Calculated properties

La2Pd4AgSb3 in P-4m2
functional: r2SCAN meta-GGA
imaginary part of the interband dielectric function at 0.5 eV: 67
imaginary part of the interband dielectric function at 0.75 eV: 33
imaginary part of the interband dielectric function at 1 eV: 19
imaginary part of the interband dielectric function at 1.25 eV: 19
imaginary part of the interband dielectric function at 1.5 eV: 17
imaginary part of the interband dielectric function at 2 eV: 13

Sr2NiIr3Ga4 in P-4m2
functional: r2SCAN meta-GGA
imaginary part of the interband dielectric function at 3 eV: 11
imaginary part of the interband dielectric function at 5 eV: 4.9

AuRhTe4 in P2/m
functional: r2SCAN+rVV10
imaginary part of the interband dielectric function at 0.5 eV: 8.8
imaginary part of the interband dielectric function at 0.75 eV: 15
imaginary part of the interband dielectric function at 1 eV: 29
imaginary part of the interband dielectric function at 1.25 eV: 31
imaginary part of the interband dielectric function at 1.5 eV: 26
imaginary part of the interband dielectric function at 2 eV: 27

La2NiGa3 in Cm
functional: r2SCAN meta-GGA
imaginary part of the interband dielectric function at 3 eV: 16
imaginary part of the interband dielectric function at 5 eV: 7.0

Ga7Al2 in P-31m
functional: r2SCAN meta-GGA
imaginary part of the interband dielectric function at 0.5 eV: 239
imaginary part of the interband dielectric function at 0.75 eV: 151
imaginary part of the interband dielectric function at 1 eV: 98
imaginary part of the interband dielectric function at 1.25 eV: 49
imaginary part of the interband dielectric function at 1.5 eV: 31
imaginary part of the interband dielectric function at 2 eV: 13

BaSr2LaIn4 in R-3m
functional: r2SCAN meta-GGA
imaginary part of the interband dielectric function at 0.5 eV: 48
imaginary part of the interband dielectric function at 0.75 eV: 24
imaginary part of the interband dielectric function at 1 eV: 18
imaginary part of the interband dielectric function at 1.25 eV: 19
imaginary part of the interband dielectric function at 1.5 eV: 24
imaginary part of the interband dielectric function at 2 eV: 19

ZrRh6Si4 in P-6m2
functional: r2SCAN meta-GGA
imaginary part of the interband dielectric function at 3 eV: 16
imaginary part of the interband dielectric function at 5 eV: 10

BaLaMg2 in P4/mmm
functional: r2SCAN meta-GGA
imaginary part of the interband dielectric function at 0.5 eV: 52
imaginary part of the interband dielectric function at 0.75 eV: 42
imaginary part of the interband dielectric function at 1 eV: 26
imaginary part of the interband dielectric function at 1.25 eV: 20
imaginary part of the interband dielectric function at 1.5 eV: 18
imaginary part of the interband dielectric function at 2 eV: 14

Ti4Al2CO in P-3m1
functional: r2SCAN meta-GGA
imaginary part of the interband dielectric function at 3 eV: 12
imaginary part of the interband dielectric function at 5 eV: 13

V2W6Al in C2/m
functional: r2SCAN meta-GGA
imaginary part of the interband dielectric function at 3 eV: 23
imaginary part of the interband dielectric function at 5 eV: 18

Ca3PdSi3 in Cmcm
functional: r2SCAN meta-GGA
imaginary part of the interband dielectric function at 3 eV: 9.5
imaginary part of the interband dielectric function at 5 eV: 7.1

YCuAl2 in R-3m
functional: r2SCAN meta-GGA
imaginary part of the interband dielectric function at 3 eV: 16
imaginary part of the interband dielectric function at 5 eV: 7.9

SnSbTe2 in P4/mmm
functional: r2SCAN+rVV10
imaginary part of the interband dielectric function at 3 eV: 8.1
imaginary part of the interband dielectric function at 5 eV: 1.5

Sc6SiSe5 in C2/m
functional: r2SCAN meta-GGA
imaginary part of the interband dielectric function at 0.5 eV: 56
imaginary part of the interband dielectric function at 0.75 eV: 26
imaginary part of the interband dielectric function at 1 eV: 8.8
imaginary part of the interband dielectric function at 1.25 eV: 4.9
imaginary part of the interband dielectric function at 1.5 eV: 3.6
imaginary part of the interband dielectric function at 2 eV: 4.1

Pd8Au2Ge in C2/m
functional: r2SCAN meta-GGA
imaginary part of the interband dielectric function at 0.5 eV: 125
imaginary part of the interband dielectric function at 0.75 eV: 70
imaginary part of the interband dielectric function at 1 eV: 51
imaginary part of the interband dielectric function at 1.25 eV: 39
imaginary part of the interband dielectric function at 1.5 eV: 29
imaginary part of the interband dielectric function at 2 eV: 19

HoAu3Al7 in R-3c
functional: r2SCAN meta-GGA
imaginary part of the interband dielectric function at 3 eV: 22
imaginary part of the interband dielectric function at 5 eV: 7.0

Nb3Mo in Fm-3m
functional: r2SCAN meta-GGA
imaginary part of the interband dielectric function at 3 eV: 20
imaginary part of the interband dielectric function at 5 eV: 21

MnCu4Au5 in P4/mmm
functional: r2SCAN meta-GGA
imaginary part of the interband dielectric function at 3 eV: 6.7
imaginary part of the interband dielectric function at 5 eV: 4.5

ZrZnSi in Pnma
functional: r2SCAN meta-GGA
imaginary part of the interband dielectric function at 0.5 eV: 66
imaginary part of the interband dielectric function at 0.75 eV: 43
imaginary part of the interband dielectric function at 1 eV: 40
imaginary part of the interband dielectric function at 1.25 eV: 30
imaginary part of the interband dielectric function at 1.5 eV: 25
imaginary part of the interband dielectric function at 2 eV: 22

CoIrGe4 in P4/mmm
functional: r2SCAN meta-GGA
imaginary part of the interband dielectric function at 3 eV: 11
imaginary part of the interband dielectric function at 5 eV: 13

SiAsPo3 in R-3
functional: r2SCAN+rVV10
imaginary part of the interband dielectric function at 3 eV: 19
imaginary part of the interband dielectric function at 5 eV: 7.3

TiPt4Zn2Ga in P4/mmm
functional: r2SCAN meta-GGA
imaginary part of the interband dielectric function at 0.5 eV: 30
imaginary part of the interband dielectric function at 0.75 eV: 24
imaginary part of the interband dielectric function at 1 eV: 34
imaginary part of the interband dielectric function at 1.25 eV: 26
imaginary part of the interband dielectric function at 1.5 eV: 21
imaginary part of the interband dielectric function at 2 eV: 19

Sr5Al5Bi in P-6m2
functional: r2SCAN meta-GGA
imaginary part of the interband dielectric function at 0.5 eV: 28
imaginary part of the interband dielectric function at 0.75 eV: 23
imaginary part of the interband dielectric function at 1 eV: 31
imaginary part of the interband dielectric function at 1.25 eV: 29
imaginary part of the interband dielectric function at 1.5 eV: 28
imaginary part of the interband dielectric function at 2 eV: 18

TiMnCo2 in P4/mmm
functional: r2SCAN meta-GGA
imaginary part of the interband dielectric function at 0.5 eV: 18
imaginary part of the interband dielectric function at 0.75 eV: 29
imaginary part of the interband dielectric function at 1 eV: 27
imaginary part of the interband dielectric function at 1.25 eV: 19
imaginary part of the interband dielectric function at 1.5 eV: 18
imaginary part of the interband dielectric function at 2 eV: 27

V2Co2Pd in P4/mbm
functional: r2SCAN meta-GGA
imaginary part of the interband dielectric function at 3 eV: 31
imaginary part of the interband dielectric function at 5 eV: 8.1

Mg4IrIn3 in P4/mmm
functional: r2SCAN meta-GGA
imaginary part of the interband dielectric function at 0.5 eV: 92
imaginary part of the interband dielectric function at 0.75 eV: 56
imaginary part of the interband dielectric function at 1 eV: 36
imaginary part of the interband dielectric function at 1.25 eV: 39
imaginary part of the interband dielectric function at 1.5 eV: 27
imaginary part of the interband dielectric function at 2 eV: 16

BiScSe2 in R-3m
functional: r2SCAN+rVV10
imaginary part of the interband dielectric function at 0.5 eV: 0.00
imaginary part of the interband dielectric function at 0.75 eV: 0.06
imaginary part of the interband dielectric function at 1 eV: 1.1
imaginary part of the interband dielectric function at 1.25 eV: 2.1
imaginary part of the interband dielectric function at 1.5 eV: 4.5
imaginary part of the interband dielectric function at 2 eV: 11

CsCd2F6 in P-31m
functional: r2SCAN meta-GGA
imaginary part of the interband dielectric function at 0.5 eV: 3.7
imaginary part of the interband dielectric function at 0.75 eV: 0.08
imaginary part of the interband dielectric function at 1 eV: 1.3
imaginary part of the interband dielectric function at 1.25 eV: 4.5
imaginary part of the interband dielectric function at 1.5 eV: 2.5
imaginary part of the interband dielectric function at 2 eV: 1.8

Zr3RhPdAuZn3 in P-6
functional: r2SCAN meta-GGA
imaginary part of the interband dielectric function at 3 eV: 13
imaginary part of the interband dielectric function at 5 eV: 9.2

Ca4YZn5 in P4/mmm
functional: r2SCAN meta-GGA
imaginary part of the interband dielectric function at 0.5 eV: 56
imaginary part of the interband dielectric function at 0.75 eV: 23
imaginary part of the interband dielectric function at 1 eV: 13
imaginary part of the interband dielectric function at 1.25 eV: 10
imaginary part of the interband dielectric function at 1.5 eV: 8.5
imaginary part of the interband dielectric function at 2 eV: 8.3

Mg4IrAu3 in P4/mmm
functional: r2SCAN meta-GGA
imaginary part of the interband dielectric function at 3 eV: 6.1
imaginary part of the interband dielectric function at 5 eV: 3.0

Y5HfAs6 in C2/m
functional: r2SCAN meta-GGA
imaginary part of the interband dielectric function at 0.5 eV: 2.7
imaginary part of the interband dielectric function at 0.75 eV: 0.80
imaginary part of the interband dielectric function at 1 eV: 1.3
imaginary part of the interband dielectric function at 1.25 eV: 4.8
imaginary part of the interband dielectric function at 1.5 eV: 6.9
imaginary part of the interband dielectric function at 2 eV: 9.9